Simulation summary

Crystal; Symmetry; Theory; Atomic volume [Å3/atom]
SnNi3S4; P-43m; vdW-DF-C09; 16.5